Calculations on the point defect Ta<sub>i</sub> in β-trisilicon tetranitride (charge +2, spin 3/2, about S6 symmetry, nucleus: Si with 4 N at 1.72 to 1.79 Å, 3.47 Å from the atom with the most spin, mean of 6 alike) with HSE06 yield a Voronoi atomic spin population ρ of 0.008 electrons, a PAW-sphere s spin population of the atom of 0.003 electrons, an integrated p spin density inside the atomic PAW sphere of 0.002 electrons and a d contribution to the site's PAW-sphere spin magnetisation of 0.001 electrons.
With r²SCAN on HSE06 geometries, we obtain for the point defect Cu<sub>Si</sub> in zinc-blende Si<sub>0.5</sub>Ge<sub>0.5</sub> (an ordered alloy, charge -2, spin 1/2, about Cs symmetry, nucleus: Si with 4 Ge at 2.41 Å, 2.41 Å from the atom with the most spin, mean of 2 alike) a Voronoi atomic spin population ρ of 0.030 electrons.
With HSE06, we obtain for the point defect Si<sub>i</sub> in 4H-carborundum (4H polytype, charge -1, spin 1/2, about C1 symmetry, nucleus: Si with 4 C at 1.79 to 1.89 Å, 2.82 Å from the atom with the most spin) (remark: this charge is never the stable one) a Voronoi atomic spin population ρ of 0.015 electrons, a PAW-sphere s spin population of the atom of 0.002 electrons, an integrated p spin density inside the atomic PAW sphere of 0.004 electrons and a d contribution to the site's PAW-sphere spin magnetisation of 0.003 electrons.
With PBEsol on HSE06 geometries, we obtain for V<sub>Ga</sub>–O<sub>As</sub> in zinc-blende gallium monoarsenide (space group #216) (charge -1, spin 1/2, about Cs symmetry, nucleus: Ga with 4 As at 2.46 to 2.50 Å, 2.47 Å from the atom with the most spin, mean of 2 alike) a Voronoi atomic spin population ρ of 0.031 electrons.
Calculations on interstitial F next to interstitial H in monoclinic HfO2 (space group P21/c) (charge -1, spin 1/2, about C1 symmetry, nucleus: Hf with 7 O at 2.04 to 2.25 Å, 3.52 Å from the atom with the most spin) with PBEsol on HSE06 geometries (remark: this charge is never the stable one) yield a Voronoi atomic spin population ρ of 0.017 electrons.
Calculations on Fe<sub>i</sub>–Ga<sub>Si</sub> in diamond cubic elemental silicon (space group #227) (charge 0, spin 3/2, about C3v symmetry, nucleus: Si with 4 Si at 2.35 to 2.39 Å and 1 Fe at 2.79 Å, 2.79 Å from the atom with the most spin, mean of 3 alike) with r²SCAN on HSE06 geometries yield a Voronoi atomic spin population ρ of -0.023 electrons.
Calculations on Mn on Zn's site in wurtzite ZnO (space group P63mc) (charge +1, spin 2, about Cs symmetry, nucleus: Mn with 4 O at 1.88 to 1.94 Å, part of the defect and with the most spin) with PBEsol on HSE06 geometries yield a Voronoi atomic spin population ρ of 3.576 electrons.
With HSE06, we obtain for V<sub>P</sub>–V<sub>Ga</sub> in cubic gallium monophosphide (charge -3, spin 1/2, about Cs symmetry, nucleus: P with 4 Ga at 2.34 to 2.42 Å, 5.77 Å from the atom with the most spin, mean of 2 alike) a Voronoi atomic spin population ρ of 0.034 electrons, a PAW-sphere s spin population of the atom of 0.006 electrons, an integrated p spin density inside the atomic PAW sphere of 0.015 electrons and a d contribution to the site's PAW-sphere spin magnetisation of 0.001 electrons.
Calculations on C on Si's site next to interstitial H in alpha-quartz SiO2 (space group P3221) (charge 0, spin 1/2, about C1 symmetry, nucleus: Si with 4 O at 1.60 to 1.61 Å, 2.93 Å from the atom with the most spin) with DD-PBE0 on HSE06 geometries (remark: this charge is never the stable one) yield a Voronoi atomic spin population ρ of 0.012 electrons.
Calculations on the point defect F<sub>C</sub> in cubic diamond (carbon) (charge -2, spin 1/2, about Cs symmetry, nucleus: F with 1 C at 1.31 Å, part of the defect, 1.97 Å from the atom with the most spin) with PBEsol on HSE06 geometries yield a Voronoi atomic spin population ρ of 0.067 electrons.
Calculations on the point defect Ir<sub>Ga</sub> in monoclinic indium gallium zinc oxide (space group #10) (Ga and Zn ordered in rows, charge +3, spin 1/2, about Cs symmetry, nucleus: Ir with 5 O at 1.79 to 2.04 Å, part of the defect and with the most spin) with HSE06 yield a Voronoi atomic spin population ρ of 0.508 electrons, a PAW-sphere s spin population of the atom of 0.029 electrons, an integrated p spin density inside the atomic PAW sphere of 0.002 electrons and a d contribution to the site's PAW-sphere spin magnetisation of 0.511 electrons.
Calculations on H<sub>i</sub>–V<sub>N</sub> in sinoite (disilicon dinitride oxide) (charge -1, spin 1/2, about C1 symmetry, nucleus: Si with 1 O at 1.68 Å, 2 N at 1.78 to 1.80 Å and 1 Si at 2.52 Å, 2.69 Å from the atom with the most spin) with r²SCAN on HSE06 geometries (remark: this charge is never the stable one) yield a Voronoi atomic spin population ρ of 0.178 electrons.
With r²SCAN on HSE06 geometries, we obtain for the point defect Ti<sub>Hf</sub> in monoclinic ordered Hf<sub>0.5</sub>Zr<sub>0.5</sub>O<sub>2</sub> (space group #7) (polar orthorhombic phase, Hf and Zr in alternate (001) planes, charge -1, spin 1/2, about C1 symmetry, nucleus: Ti with 7 O at 2.03 to 2.42 Å, part of the defect and with the most spin) a Voronoi atomic spin population ρ of 0.886 electrons.